With r²SCAN ΔSCF, we obtain for a vacancy on the Si sublattice complexed with substitutional Sn on the Si site in low quartz (silica) (charge 0, atom: Sn with 4 O at 1.91 to 2.02 Å, part of the defect) (remark: such values missed their lab check, which had only other elements) a Sn 3d core-level binding energy shift relative to substitutional Sn on the Si site in charge state 0 of 0.16 eV, a Sn 3d initial-state CLS vs. Sn_Si (q = 0) of 0.45 eV and a final-state relaxation contribution to the Sn 3d BE shift (reference: Sn on the Si sublattice at charge 0) of -0.29 eV.
With PBE0-D3(BJ)/SMD//B3LYP-D4, we obtain for the aqueous cleavage of the Si-N bond of Si(NH2)3-NHSiH3 (a cluster model of silicon nitride) by NH2OH (by its O) (3 extra explicit H2O, [etchant] = 1 M, associative pathway) (remark: this method missed its lab check; the change with temperature is unreliable; ωB97M-V's Si-N barriers are far below those from measured etch rates) a base-10 logarithm of the per-bond Eyring rate in s⁻¹ at 80 °C and an etchant concentration of 1 mol L⁻¹ of 1.9.
With r2SCAN, we obtain for C diffusing interstitially in cubic PtAl2 (platinum dialuminide) (space group Fm-3m, no. 225) (at the top of the highest barrier on the 3D diffusion pathway, 2 Al and 2 Pt neighboring C) a nearest C–Al separation of 1.93 Å, a nearest C–Pt separation of 2.05 Å, a distance between the C atom and the closest Al site of the perfect lattice of 1.62 Å and a carbon hopping distance of 1.49 Å.
With PBEsol, we obtain for interstitial C in bixbyite In2O3 (space group Ia-3) (in the lowest form on its migration path) (remark: a rival form or path lies close; not checked against measurements) a lowest eigenvalue of the elastic dipole tensor in charge state +4, with the Fermi level at the VBM (positive for lattice expansion) of 18.7 eV, an intermediate principal value of the elastic dipole tensor (positive = expansive) for charge state +4, Fermi level at the VBM of 24.3 eV and a maximum eigenvalue of the elastic dipole tensor Pij for q = +4 and EF = E_VBM (positive = expansive) of 25.6 eV.